Relaxed structures from a DFT study of these cases:
- a 2-atom Re cluster on bare wurtzite ZnO(10-10)
- a single Re adatom on bare wurtzite ZnO(10-10)
- a 3-atom Re cluster on bare wurtzite ZnO(10-10)
- a 4-atom Re cluster on bare wurtzite ZnO(10-10)
- a 5-atom Re cluster on bare wurtzite ZnO(10-10)
- a 6-atom Re cluster on bare wurtzite ZnO(10-10)

They can include metastable forms and reference structures, such as a clean host or a free molecule. Learned potentials proposed many of the starting structures, and made any amorphous part.

A slab (O64Re3Zn64, net moment 1 μB), relaxed in r2SCAN+rVV10 with the first 64 atoms held:
131
Lattice="12.9027 0 0 0 10.3924 0 0 0 27.8" pbc="T T F"
O 1.607 1.972 2
O 4.833 1.972 2
O 8.059 1.972 2
O 11.284 1.972 2
O 1.607 7.168 2
O 4.833 7.168 2
O 8.059 7.168 2
O 11.284 7.168 2
Zn 1.607 0.163 2.344
Zn 4.833 0.163 2.344
Zn 8.059 0.163 2.344
Zn 11.284 0.163 2.344
Zn 1.607 5.359 2.344
Zn 4.833 5.359 2.344
Zn 8.059 5.359 2.344
Zn 11.284 5.359 2.344
Zn 3.22 2.578 2.815
Zn 6.446 2.578 2.815
Zn 9.671 2.578 2.815
Zn 12.897 2.578 2.815
Zn 3.22 7.774 2.815
Zn 6.446 7.774 2.815
Zn 9.671 7.774 2.815
Zn 12.897 7.774 2.815
O 3.22 4.541 2.964
O 6.446 4.541 2.964
O 9.671 4.541 2.964
O 12.897 4.541 2.964
O 3.22 9.737 2.964
O 6.446 9.737 2.964
O 9.671 9.737 2.964
O 12.897 9.737 2.964
O 3.22 1.941 4.765
O 6.446 1.941 4.765
O 9.671 1.941 4.765
O 12.897 1.941 4.765
O 3.22 7.137 4.765
O 6.446 7.137 4.765
O 9.671 7.137 4.765
O 12.897 7.137 4.765
Zn 3.22 5.179 4.878
Zn 6.446 5.179 4.878
Zn 9.671 5.179 4.878
Zn 12.897 5.179 4.878
Zn 3.22 10.376 4.878
Zn 6.446 10.376 4.878
Zn 9.671 10.376 4.878
Zn 12.897 10.376 4.878
Zn 1.607 2.556 5.675
Zn 4.833 2.556 5.675
Zn 8.059 2.556 5.675
Zn 11.284 2.556 5.675
Zn 1.607 7.752 5.675
Zn 4.833 7.752 5.675
Zn 8.059 7.752 5.675
Zn 11.284 7.752 5.675
O 1.607 4.53 5.758
O 4.833 4.53 5.758
O 8.059 4.53 5.758
O 11.284 4.53 5.758
O 1.607 9.726 5.758
O 4.833 9.726 5.758
O 8.059 9.726 5.758
O 11.284 9.726 5.758
O 1.617 1.927 7.529
O 11.294 1.917 7.536
O 4.83 1.937 7.561
O 8.101 1.938 7.586
Zn 8.062 5.137 7.649
Zn 1.632 5.17 7.626
Zn 4.848 5.165 7.641
Zn 11.269 5.164 7.632
O 1.611 7.144 7.556
O 4.811 7.145 7.57
O 8.042 7.123 7.563
O 11.295 7.147 7.583
Zn 1.597 10.365 7.601
Zn 4.803 10.361 7.639
Zn 8.044 10.361 7.632
Zn 11.291 10.353 7.647
Zn 6.455 2.564 8.446
Zn 0.004 2.657 8.399
Zn 9.657 7.746 8.441
Zn 3.195 2.613 8.457
Zn 9.739 2.56 8.518
O 9.678 4.52 8.543
O 0.001 4.61 8.52
O 3.231 4.569 8.538
Zn 0.024 7.683 8.512
Zn 3.2 7.75 8.502
Zn 6.427 7.782 8.451
O 6.425 9.743 8.537
O 6.449 4.527 8.55
O 3.176 9.728 8.566
O 9.672 9.715 8.563
O 12.9 9.664 8.579
O 0.043 1.905 10.149
Zn 0.414 0.031 10.29
O 3.268 1.988 10.313
O 9.645 7.046 10.342
Zn 3.144 0.048 10.432
Zn 9.438 0.023 10.408
O 6.479 1.933 10.369
O 9.773 1.919 10.434
O 3.141 7.1 10.393
O 6.402 7.134 10.36
Zn 0.045 4.988 10.512
Zn 9.732 5.033 10.513
Zn 3.18 5.088 10.512
Zn 6.462 5.163 10.498
O 0.062 7.088 10.464
Zn 6.321 10.364 10.491
Zn 8.119 2.72 10.99
Zn 4.861 2.785 10.972
Zn 11.283 7.709 10.999
Zn 4.771 7.897 11.011
Zn 8.051 7.899 10.968
O 1.631 4.36 11.311
O 11.326 4.39 11.298
O 8.069 4.539 11.308
O 4.843 4.595 11.322
Zn 1.624 7.788 11.348
O 4.698 9.733 11.266
O 7.92 9.71 11.297
Zn 1.643 2.451 11.45
Zn 11.513 2.482 11.366
O 10.761 9.485 11.568
Re 1.477 10.238 12.593
Re 12.002 10.051 12.839
O 2.265 8.671 13.009
Re 0.137 1.592 13.485

A slab (O64Re3Zn64, net moment 1 μB), relaxed in r2SCAN+rVV10 with the first 64 atoms held:
131
Lattice="12.9027 0 0 0 10.3924 0 0 0 27.8" pbc="T T F"
O 1.607 1.972 2
O 4.833 1.972 2
O 8.059 1.972 2
O 11.284 1.972 2
O 1.607 7.168 2
O 4.833 7.168 2
O 8.059 7.168 2
O 11.284 7.168 2
Zn 1.607 0.163 2.344
Zn 4.833 0.163 2.344
Zn 8.059 0.163 2.344
Zn 11.284 0.163 2.344
Zn 1.607 5.359 2.344
Zn 4.833 5.359 2.344
Zn 8.059 5.359 2.344
Zn 11.284 5.359 2.344
Zn 3.22 2.578 2.815
Zn 6.446 2.578 2.815
Zn 9.671 2.578 2.815
Zn 12.897 2.578 2.815
Zn 3.22 7.774 2.815
Zn 6.446 7.774 2.815
Zn 9.671 7.774 2.815
Zn 12.897 7.774 2.815
O 3.22 4.541 2.964
O 6.446 4.541 2.964
O 9.671 4.541 2.964
O 12.897 4.541 2.964
O 3.22 9.737 2.964
O 6.446 9.737 2.964
O 9.671 9.737 2.964
O 12.897 9.737 2.964
O 3.22 1.941 4.765
O 6.446 1.941 4.765
O 9.671 1.941 4.765
O 12.897 1.941 4.765
O 3.22 7.137 4.765
O 6.446 7.137 4.765
O 9.671 7.137 4.765
O 12.897 7.137 4.765
Zn 3.22 5.179 4.878
Zn 6.446 5.179 4.878
Zn 9.671 5.179 4.878
Zn 12.897 5.179 4.878
Zn 3.22 10.376 4.878
Zn 6.446 10.376 4.878
Zn 9.671 10.376 4.878
Zn 12.897 10.376 4.878
Zn 1.607 2.556 5.675
Zn 4.833 2.556 5.675
Zn 8.059 2.556 5.675
Zn 11.284 2.556 5.675
Zn 1.607 7.752 5.675
Zn 4.833 7.752 5.675
Zn 8.059 7.752 5.675
Zn 11.284 7.752 5.675
O 1.607 4.53 5.758
O 4.833 4.53 5.758
O 8.059 4.53 5.758
O 11.284 4.53 5.758
O 1.607 9.726 5.758
O 4.833 9.726 5.758
O 8.059 9.726 5.758
O 11.284 9.726 5.758
O 4.79 7.128 7.532
O 8.104 7.161 7.54
O 1.608 1.912 7.584
O 4.813 1.935 7.574
O 8.089 1.94 7.572
O 11.258 1.946 7.598
Zn 1.59 5.154 7.64
Zn 4.787 5.163 7.604
Zn 8.106 5.196 7.594
O 1.638 7.135 7.588
O 11.31 7.118 7.562
Zn 4.77 10.367 7.604
Zn 8.105 10.374 7.603
Zn 11.264 5.138 7.655
Zn 1.623 10.323 7.669
Zn 11.296 10.359 7.653
Zn 6.427 7.861 8.266
Zn 6.453 2.535 8.408
O 6.462 4.478 8.394
Zn 9.713 7.825 8.401
Zn 3.209 2.546 8.493
Zn 9.659 2.589 8.52
Zn 12.896 2.578 8.458
Zn 0.015 7.751 8.467
Zn 3.244 7.786 8.508
O 6.439 9.813 8.526
O 3.214 4.516 8.578
O 12.882 4.543 8.592
O 12.898 9.72 8.597
O 9.654 9.783 8.647
O 9.63 4.559 8.66
O 3.256 9.752 8.682
O 6.471 7.052 10
Zn 6.443 5.124 10.174
Zn 6.396 0.18 10.284
O 9.768 7.173 10.302
O 12.882 1.931 10.388
O 6.465 2.109 10.434
O 0.019 7.127 10.412
O 3.244 7.148 10.418
O 3.292 1.909 10.455
O 9.556 2.017 10.504
Zn 3.129 5.158 10.467
Zn 12.867 5.15 10.546
Zn 0.022 10.362 10.534
Zn 9.651 0.041 10.551
Zn 9.689 5.227 10.554
Zn 3.32 10.319 10.631
Zn 8.09 7.713 10.914
Zn 1.618 2.686 11.022
Zn 11.28 2.728 11.038
Zn 1.623 7.953 11.043
Zn 11.343 8.012 11.01
Zn 4.804 2.89 11.067
Zn 8.036 2.956 11.197
O 4.894 4.756 11.312
Zn 4.909 7.199 11.315
O 1.588 4.51 11.354
O 11.239 4.549 11.394
O 1.656 9.773 11.383
O 11.255 9.821 11.367
O 7.907 9.79 11.461
O 7.891 4.857 11.637
O 5.038 9.87 11.704
Re 6.507 8.907 12.489
Re 6.872 6.378 12.764
Re 6.948 7.812 14.426

A slab (O64Re3Zn64, net moment 3 μB), relaxed in r2SCAN+rVV10 with the first 64 atoms held:
131
Lattice="12.9027 0 0 0 10.3924 0 0 0 27.8" pbc="T T F"
O 1.607 1.972 2
O 4.833 1.972 2
O 8.059 1.972 2
O 11.284 1.972 2
O 1.607 7.168 2
O 4.833 7.168 2
O 8.059 7.168 2
O 11.284 7.168 2
Zn 1.607 0.163 2.344
Zn 4.833 0.163 2.344
Zn 8.059 0.163 2.344
Zn 11.284 0.163 2.344
Zn 1.607 5.359 2.344
Zn 4.833 5.359 2.344
Zn 8.059 5.359 2.344
Zn 11.284 5.359 2.344
Zn 3.22 2.578 2.815
Zn 6.446 2.578 2.815
Zn 9.671 2.578 2.815
Zn 12.897 2.578 2.815
Zn 3.22 7.774 2.815
Zn 6.446 7.774 2.815
Zn 9.671 7.774 2.815
Zn 12.897 7.774 2.815
O 3.22 4.541 2.964
O 6.446 4.541 2.964
O 9.671 4.541 2.964
O 12.897 4.541 2.964
O 3.22 9.737 2.964
O 6.446 9.737 2.964
O 9.671 9.737 2.964
O 12.897 9.737 2.964
O 3.22 1.941 4.765
O 6.446 1.941 4.765
O 9.671 1.941 4.765
O 12.897 1.941 4.765
O 3.22 7.137 4.765
O 6.446 7.137 4.765
O 9.671 7.137 4.765
O 12.897 7.137 4.765
Zn 3.22 5.179 4.878
Zn 6.446 5.179 4.878
Zn 9.671 5.179 4.878
Zn 12.897 5.179 4.878
Zn 3.22 10.376 4.878
Zn 6.446 10.376 4.878
Zn 9.671 10.376 4.878
Zn 12.897 10.376 4.878
Zn 1.607 2.556 5.675
Zn 4.833 2.556 5.675
Zn 8.059 2.556 5.675
Zn 11.284 2.556 5.675
Zn 1.607 7.752 5.675
Zn 4.833 7.752 5.675
Zn 8.059 7.752 5.675
Zn 11.284 7.752 5.675
O 1.607 4.53 5.758
O 4.833 4.53 5.758
O 8.059 4.53 5.758
O 11.284 4.53 5.758
O 1.607 9.726 5.758
O 4.833 9.726 5.758
O 8.059 9.726 5.758
O 11.284 9.726 5.758
O 1.613 7.122 7.544
O 4.837 7.126 7.542
O 1.593 1.943 7.561
O 4.841 1.948 7.564
O 8.064 1.937 7.562
O 11.278 1.934 7.561
Zn 1.61 5.166 7.625
Zn 4.823 5.17 7.626
Zn 8.063 5.177 7.629
Zn 11.274 5.173 7.63
O 8.035 7.145 7.585
O 11.312 7.142 7.585
Zn 8.069 10.345 7.641
Zn 11.28 10.342 7.642
Zn 1.585 10.354 7.631
Zn 4.855 10.359 7.629
Zn 9.673 2.592 8.445
Zn 3.225 7.838 8.436
Zn 3.214 2.51 8.457
Zn 6.455 2.566 8.451
Zn 12.887 2.558 8.459
O 6.438 4.534 8.546
O 12.898 4.528 8.543
Zn 0.051 7.778 8.512
Zn 6.396 7.792 8.508
Zn 9.674 7.764 8.458
O 12.891 9.736 8.543
O 3.221 9.794 8.502
O 6.455 9.751 8.544
O 3.217 4.483 8.564
O 9.667 4.554 8.57
O 9.674 9.725 8.553
O 3.248 7.163 10.224
Zn 3.204 5.271 10.338
O 3.221 1.899 10.388
O 6.445 1.929 10.37
O 9.671 1.937 10.351
O 12.883 1.893 10.365
Zn 12.757 5.231 10.394
Zn 6.577 5.252 10.39
O 9.674 7.139 10.389
O 0.063 7.154 10.415
O 6.406 7.174 10.41
Zn 9.662 5.176 10.533
Zn 3.228 10.219 10.479
Zn 0.027 10.275 10.507
Zn 6.421 10.307 10.505
Zn 9.681 10.356 10.495
Zn 4.827 2.642 11.02
Zn 8.064 2.727 10.992
Zn 11.286 2.72 10.997
Zn 11.321 7.94 10.999
Zn 8.043 7.968 11
Zn 1.597 2.561 11.075
O 1.463 4.466 11.295
O 4.945 4.545 11.305
O 11.271 4.535 11.347
O 1.62 9.662 11.296
O 4.837 9.684 11.297
O 8.066 9.785 11.32
O 11.284 9.757 11.322
O 8.049 4.54 11.353
Zn 1.72 7.75 11.474
Zn 4.773 7.773 11.476
Re 2.15 5.297 12.952
Re 4.351 5.319 13.053
Re 3.271 7.332 13.577

A slab (O64Re3Zn64, net moment 1 μB), relaxed in r2SCAN+rVV10 with the first 64 atoms held:
131
Lattice="12.9027 0 0 0 10.3924 0 0 0 27.8" pbc="T T F"
O 1.607 1.972 2
O 4.833 1.972 2
O 8.059 1.972 2
O 11.284 1.972 2
O 1.607 7.168 2
O 4.833 7.168 2
O 8.059 7.168 2
O 11.284 7.168 2
Zn 1.607 0.163 2.344
Zn 4.833 0.163 2.344
Zn 8.059 0.163 2.344
Zn 11.284 0.163 2.344
Zn 1.607 5.359 2.344
Zn 4.833 5.359 2.344
Zn 8.059 5.359 2.344
Zn 11.284 5.359 2.344
Zn 3.22 2.578 2.815
Zn 6.446 2.578 2.815
Zn 9.671 2.578 2.815
Zn 12.897 2.578 2.815
Zn 3.22 7.774 2.815
Zn 6.446 7.774 2.815
Zn 9.671 7.774 2.815
Zn 12.897 7.774 2.815
O 3.22 4.541 2.964
O 6.446 4.541 2.964
O 9.671 4.541 2.964
O 12.897 4.541 2.964
O 3.22 9.737 2.964
O 6.446 9.737 2.964
O 9.671 9.737 2.964
O 12.897 9.737 2.964
O 3.22 1.941 4.765
O 6.446 1.941 4.765
O 9.671 1.941 4.765
O 12.897 1.941 4.765
O 3.22 7.137 4.765
O 6.446 7.137 4.765
O 9.671 7.137 4.765
O 12.897 7.137 4.765
Zn 3.22 5.179 4.878
Zn 6.446 5.179 4.878
Zn 9.671 5.179 4.878
Zn 12.897 5.179 4.878
Zn 3.22 10.376 4.878
Zn 6.446 10.376 4.878
Zn 9.671 10.376 4.878
Zn 12.897 10.376 4.878
Zn 1.607 2.556 5.675
Zn 4.833 2.556 5.675
Zn 8.059 2.556 5.675
Zn 11.284 2.556 5.675
Zn 1.607 7.752 5.675
Zn 4.833 7.752 5.675
Zn 8.059 7.752 5.675
Zn 11.284 7.752 5.675
O 1.607 4.53 5.758
O 4.833 4.53 5.758
O 8.059 4.53 5.758
O 11.284 4.53 5.758
O 1.607 9.726 5.758
O 4.833 9.726 5.758
O 8.059 9.726 5.758
O 11.284 9.726 5.758
O 4.846 7.126 7.546
O 8.046 7.126 7.546
O 1.597 1.931 7.557
O 11.294 1.931 7.557
O 4.823 1.952 7.565
O 8.068 1.952 7.565
Zn 1.606 5.171 7.638
Zn 4.835 5.173 7.622
Zn 8.056 5.173 7.622
Zn 11.285 5.171 7.638
O 1.631 7.136 7.576
O 11.26 7.136 7.576
Zn 1.596 10.337 7.64
Zn 11.295 10.337 7.64
Zn 4.81 10.358 7.627
Zn 8.081 10.358 7.627
Zn 3.201 2.559 8.443
Zn 9.69 2.559 8.443
Zn 12.897 2.589 8.443
Zn 6.446 2.517 8.453
Zn 3.272 7.779 8.505
Zn 6.446 7.848 8.462
Zn 9.619 7.779 8.505
Zn 12.897 7.751 8.459
O 3.212 9.742 8.535
O 9.679 9.742 8.536
O 6.446 9.807 8.502
O 3.238 4.525 8.568
O 6.446 4.496 8.594
O 9.653 4.526 8.568
O 12.897 4.55 8.575
O 12.897 9.716 8.553
O 12.897 1.928 10.347
Zn 6.447 5.351 10.313
O 6.446 7.24 10.281
O 3.19 1.898 10.353
O 6.446 1.896 10.386
O 9.701 1.898 10.353
Zn 3.11 5.237 10.418
Zn 9.781 5.237 10.418
O 12.897 7.129 10.387
O 3.252 7.155 10.384
O 9.639 7.155 10.384
Zn 12.897 5.173 10.54
Zn 6.446 10.198 10.478
Zn 3.235 10.273 10.494
Zn 9.656 10.273 10.494
Zn 12.897 10.345 10.494
Zn 4.811 2.564 10.996
Zn 8.08 2.564 10.996
Zn 1.594 2.721 10.997
Zn 11.297 2.721 10.997
Zn 1.632 7.947 10.996
Zn 11.26 7.947 10.997
O 4.83 9.705 11.309
O 8.062 9.705 11.309
O 1.599 9.764 11.326
O 11.292 9.764 11.327
O 4.745 4.436 11.425
O 8.146 4.436 11.424
O 1.616 4.533 11.354
O 11.275 4.533 11.354
Zn 4.889 7.834 11.584
Zn 8.002 7.835 11.585
Re 5.276 5.643 12.872
Re 7.617 5.644 12.873
Re 6.447 5.708 14.806

A slab (O64Re3Zn64, net moment 1 μB), relaxed in r2SCAN+rVV10 with the first 64 atoms held:
131
Lattice="12.9027 0 0 0 10.3924 0 0 0 27.8" pbc="T T F"
O 1.607 1.972 2
O 4.833 1.972 2
O 8.059 1.972 2
O 11.284 1.972 2
O 1.607 7.168 2
O 4.833 7.168 2
O 8.059 7.168 2
O 11.284 7.168 2
Zn 1.607 0.163 2.344
Zn 4.833 0.163 2.344
Zn 8.059 0.163 2.344
Zn 11.284 0.163 2.344
Zn 1.607 5.359 2.344
Zn 4.833 5.359 2.344
Zn 8.059 5.359 2.344
Zn 11.284 5.359 2.344
Zn 3.22 2.578 2.815
Zn 6.446 2.578 2.815
Zn 9.671 2.578 2.815
Zn 12.897 2.578 2.815
Zn 3.22 7.774 2.815
Zn 6.446 7.774 2.815
Zn 9.671 7.774 2.815
Zn 12.897 7.774 2.815
O 3.22 4.541 2.964
O 6.446 4.541 2.964
O 9.671 4.541 2.964
O 12.897 4.541 2.964
O 3.22 9.737 2.964
O 6.446 9.737 2.964
O 9.671 9.737 2.964
O 12.897 9.737 2.964
O 3.22 1.941 4.765
O 6.446 1.941 4.765
O 9.671 1.941 4.765
O 12.897 1.941 4.765
O 3.22 7.137 4.765
O 6.446 7.137 4.765
O 9.671 7.137 4.765
O 12.897 7.137 4.765
Zn 3.22 5.179 4.878
Zn 6.446 5.179 4.878
Zn 9.671 5.179 4.878
Zn 12.897 5.179 4.878
Zn 3.22 10.376 4.878
Zn 6.446 10.376 4.878
Zn 9.671 10.376 4.878
Zn 12.897 10.376 4.878
Zn 1.607 2.556 5.675
Zn 4.833 2.556 5.675
Zn 8.059 2.556 5.675
Zn 11.284 2.556 5.675
Zn 1.607 7.752 5.675
Zn 4.833 7.752 5.675
Zn 8.059 7.752 5.675
Zn 11.284 7.752 5.675
O 1.607 4.53 5.758
O 4.833 4.53 5.758
O 8.059 4.53 5.758
O 11.284 4.53 5.758
O 1.607 9.726 5.758
O 4.833 9.726 5.758
O 8.059 9.726 5.758
O 11.284 9.726 5.758
O 4.838 1.928 7.525
O 1.6 7.133 7.545
O 1.574 1.938 7.57
O 11.284 1.941 7.589
O 7.978 1.95 7.586
Zn 8.068 5.146 7.637
Zn 1.563 5.171 7.596
Zn 4.897 5.192 7.609
O 8.059 7.128 7.566
O 11.321 7.126 7.575
O 4.858 7.156 7.56
Zn 1.572 10.362 7.618
Zn 4.855 10.361 7.624
Zn 11.283 10.353 7.648
Zn 11.324 5.144 7.656
Zn 8.034 10.365 7.659
Zn 3.218 2.574 8.388
Zn 9.622 2.562 8.432
O 3.237 4.54 8.398
Zn 3.21 7.777 8.422
Zn 9.691 7.774 8.43
Zn -0.001 2.566 8.542
O 9.691 4.526 8.516
Zn 0.03 7.738 8.53
Zn 6.462 7.817 8.455
O 3.204 9.738 8.489
O 9.661 9.733 8.545
Zn 6.359 2.55 8.571
O 0.031 4.529 8.602
O 6.453 4.535 8.578
O 12.901 9.716 8.573
O 6.426 9.769 8.615
O 3.433 1.898 10.212
Zn 2.975 5.12 10.209
O 9.513 1.9 10.343
O 3.234 7.1 10.271
Zn 3.289 10.322 10.348
O 12.777 1.872 10.438
Zn 9.768 5.179 10.448
O 0.086 7.089 10.418
O 6.483 7.107 10.357
O 9.668 7.145 10.351
O 6.156 2.034 10.506
Zn 6.672 5.18 10.453
Zn 9.661 10.335 10.51
Zn 12.878 10.289 10.485
Zn 6.333 0.07 10.605
Zn 0.215 5.076 10.582
Zn 11.089 2.741 10.929
Zn 7.865 2.703 11.025
Zn 11.339 7.848 10.985
Zn 4.837 7.856 10.964
Zn 8.07 8.004 10.967
O 11.383 4.535 11.228
O 8.227 4.497 11.297
O 11.273 9.676 11.31
O 7.995 9.809 11.305
Zn 1.697 7.7 11.425
O 1.66 9.676 11.373
O 4.76 9.656 11.36
Re 4.239 3.091 11.462
O 5.457 4.357 11.722
Zn 0.881 2.812 11.762
Re 2.106 4.832 12.469
Zn 2.058 0.586 12.707
O 1.863 6.516 13.023
Re 3.01 2.841 13.349

A slab (O64Re3Zn64, net moment 3 μB), relaxed in PBEsol with the first 64 atoms held:
131
Lattice="12.9027 0 0 0 10.3924 0 0 0 27.8" pbc="T T F"
O 1.607 1.972 2
O 4.833 1.972 2
O 8.059 1.972 2
O 11.284 1.972 2
O 1.607 7.168 2
O 4.833 7.168 2
O 8.059 7.168 2
O 11.284 7.168 2
Zn 1.607 0.163 2.344
Zn 4.833 0.163 2.344
Zn 8.059 0.163 2.344
Zn 11.284 0.163 2.344
Zn 1.607 5.359 2.344
Zn 4.833 5.359 2.344
Zn 8.059 5.359 2.344
Zn 11.284 5.359 2.344
Zn 3.22 2.578 2.815
Zn 6.446 2.578 2.815
Zn 9.671 2.578 2.815
Zn 12.897 2.578 2.815
Zn 3.22 7.774 2.815
Zn 6.446 7.774 2.815
Zn 9.671 7.774 2.815
Zn 12.897 7.774 2.815
O 3.22 4.541 2.964
O 6.446 4.541 2.964
O 9.671 4.541 2.964
O 12.897 4.541 2.964
O 3.22 9.737 2.964
O 6.446 9.737 2.964
O 9.671 9.737 2.964
O 12.897 9.737 2.964
O 3.22 1.941 4.765
O 6.446 1.941 4.765
O 9.671 1.941 4.765
O 12.897 1.941 4.765
O 3.22 7.137 4.765
O 6.446 7.137 4.765
O 9.671 7.137 4.765
O 12.897 7.137 4.765
Zn 3.22 5.179 4.878
Zn 6.446 5.179 4.878
Zn 9.671 5.179 4.878
Zn 12.897 5.179 4.878
Zn 3.22 10.376 4.878
Zn 6.446 10.376 4.878
Zn 9.671 10.376 4.878
Zn 12.897 10.376 4.878
Zn 1.607 2.556 5.675
Zn 4.833 2.556 5.675
Zn 8.059 2.556 5.675
Zn 11.284 2.556 5.675
Zn 1.607 7.752 5.675
Zn 4.833 7.752 5.675
Zn 8.059 7.752 5.675
Zn 11.284 7.752 5.675
O 1.607 4.53 5.758
O 4.833 4.53 5.758
O 8.059 4.53 5.758
O 11.284 4.53 5.758
O 1.607 9.726 5.758
O 4.833 9.726 5.758
O 8.059 9.726 5.758
O 11.284 9.726 5.758
O 1.609 7.123 7.548
O 4.835 7.124 7.547
O 1.6 1.948 7.57
O 8.062 1.935 7.567
O 11.281 1.935 7.566
O 4.839 1.95 7.57
Zn 1.613 5.165 7.631
Zn 4.824 5.166 7.631
Zn 8.067 5.175 7.63
Zn 11.273 5.174 7.63
O 8.034 7.145 7.588
O 11.31 7.144 7.588
Zn 8.064 10.343 7.646
Zn 11.279 10.343 7.646
Zn 1.588 10.358 7.634
Zn 4.853 10.36 7.633
Zn 3.222 7.837 8.435
Zn 3.219 2.514 8.478
Zn 6.454 2.561 8.467
Zn 9.672 2.589 8.452
Zn 12.89 2.559 8.469
O 6.442 4.533 8.55
O 12.898 4.531 8.549
Zn 0.046 7.785 8.515
Zn 6.396 7.789 8.515
Zn 9.672 7.768 8.461
O 3.221 9.794 8.518
O 3.219 4.49 8.593
O 9.67 4.553 8.578
O 6.451 9.749 8.559
O 9.672 9.729 8.564
O 12.893 9.745 8.557
O 3.232 7.173 10.23
O 3.224 1.893 10.414
O 6.447 1.913 10.387
O 9.675 1.934 10.364
O 12.892 1.902 10.386
Zn 6.61 5.248 10.39
Zn 12.732 5.243 10.392
Zn 3.215 5.281 10.366
O 9.672 7.138 10.395
O 0.053 7.162 10.425
O 6.399 7.168 10.425
Zn 9.667 5.176 10.542
Zn 3.224 10.215 10.498
Zn 0.026 10.285 10.525
Zn 6.415 10.295 10.526
Zn 9.675 10.356 10.512
Zn 8.063 2.736 10.987
Zn 11.287 2.739 10.99
Zn 8.041 7.977 10.988
Zn 11.311 7.964 10.987
Zn 1.607 2.594 11.08
Zn 4.832 2.624 11.063
O 1.426 4.495 11.333
O 5.001 4.524 11.332
O 1.616 9.674 11.329
O 4.83 9.677 11.333
O 8.062 9.785 11.348
O 11.283 9.773 11.349
O 8.066 4.542 11.381
O 11.269 4.545 11.38
Zn 1.703 7.761 11.48
Zn 4.758 7.764 11.479
Re 2.128 5.346 12.961
Re 4.327 5.349 12.994
Re 3.237 7.366 13.566

A slab (O64Re3Zn64, net moment 3 μB), relaxed in rev-vdW-DF2 with the first 64 atoms held:
131
Lattice="12.9027 0 0 0 10.3924 0 0 0 27.8" pbc="T T F"
O 1.607 1.972 2
O 4.833 1.972 2
O 8.059 1.972 2
O 11.284 1.972 2
O 1.607 7.168 2
O 4.833 7.168 2
O 8.059 7.168 2
O 11.284 7.168 2
Zn 1.607 0.163 2.344
Zn 4.833 0.163 2.344
Zn 8.059 0.163 2.344
Zn 11.284 0.163 2.344
Zn 1.607 5.359 2.344
Zn 4.833 5.359 2.344
Zn 8.059 5.359 2.344
Zn 11.284 5.359 2.344
Zn 3.22 2.578 2.815
Zn 6.446 2.578 2.815
Zn 9.671 2.578 2.815
Zn 12.897 2.578 2.815
Zn 3.22 7.774 2.815
Zn 6.446 7.774 2.815
Zn 9.671 7.774 2.815
Zn 12.897 7.774 2.815
O 3.22 4.541 2.964
O 6.446 4.541 2.964
O 9.671 4.541 2.964
O 12.897 4.541 2.964
O 3.22 9.737 2.964
O 6.446 9.737 2.964
O 9.671 9.737 2.964
O 12.897 9.737 2.964
O 3.22 1.941 4.765
O 6.446 1.941 4.765
O 9.671 1.941 4.765
O 12.897 1.941 4.765
O 3.22 7.137 4.765
O 6.446 7.137 4.765
O 9.671 7.137 4.765
O 12.897 7.137 4.765
Zn 3.22 5.179 4.878
Zn 6.446 5.179 4.878
Zn 9.671 5.179 4.878
Zn 12.897 5.179 4.878
Zn 3.22 10.376 4.878
Zn 6.446 10.376 4.878
Zn 9.671 10.376 4.878
Zn 12.897 10.376 4.878
Zn 1.607 2.556 5.675
Zn 4.833 2.556 5.675
Zn 8.059 2.556 5.675
Zn 11.284 2.556 5.675
Zn 1.607 7.752 5.675
Zn 4.833 7.752 5.675
Zn 8.059 7.752 5.675
Zn 11.284 7.752 5.675
O 1.607 4.53 5.758
O 4.833 4.53 5.758
O 8.059 4.53 5.758
O 11.284 4.53 5.758
O 1.607 9.726 5.758
O 4.833 9.726 5.758
O 8.059 9.726 5.758
O 11.284 9.726 5.758
O 1.6 1.946 7.588
O 4.84 1.947 7.589
O 8.063 1.939 7.59
O 11.282 1.939 7.59
Zn 1.607 5.158 7.649
Zn 4.833 5.159 7.649
O 1.608 7.128 7.573
O 4.833 7.129 7.573
O 8.035 7.145 7.611
O 11.308 7.145 7.611
Zn 8.071 5.164 7.658
Zn 11.271 5.163 7.658
Zn 1.588 10.346 7.657
Zn 4.852 10.347 7.657
Zn 8.065 10.335 7.671
Zn 11.277 10.336 7.671
Zn 3.219 2.5 8.533
Zn 6.451 2.546 8.525
Zn 12.894 2.545 8.528
Zn 9.673 2.577 8.515
Zn 3.22 7.814 8.509
Zn 9.672 7.756 8.526
O 3.22 4.488 8.615
O 6.443 4.532 8.609
O 12.899 4.532 8.607
O 9.671 4.555 8.647
Zn 0.042 7.773 8.574
Zn 6.398 7.774 8.574
O 6.451 9.747 8.617
O 9.671 9.732 8.626
O 12.891 9.746 8.616
O 3.22 9.786 8.576
O 3.223 7.165 10.33
O 9.676 1.94 10.446
Zn 3.219 5.259 10.402
O 3.221 1.901 10.478
O 6.449 1.916 10.461
O 12.898 1.914 10.463
Zn 6.587 5.223 10.471
Zn 12.757 5.223 10.469
O 9.672 7.137 10.477
O 0.057 7.16 10.504
O 6.388 7.161 10.504
Zn 9.67 5.164 10.637
Zn 3.221 10.214 10.565
Zn 0.021 10.283 10.597
Zn 6.417 10.286 10.598
Zn 9.673 10.347 10.592
Zn 8.061 2.716 11.14
Zn 11.289 2.721 11.142
Zn 8.033 7.949 11.139
Zn 11.314 7.943 11.139
Zn 1.61 2.562 11.244
Zn 4.832 2.573 11.226
O 1.495 4.514 11.428
O 4.946 4.518 11.433
O 1.614 9.693 11.443
O 4.827 9.691 11.445
O 8.053 4.546 11.499
O 11.29 4.55 11.498
O 8.061 9.778 11.465
O 11.282 9.772 11.466
Zn 1.692 7.766 11.605
Zn 4.753 7.764 11.597
Re 2.113 5.322 13.127
Re 4.324 5.318 13.137
Re 3.228 7.35 13.726
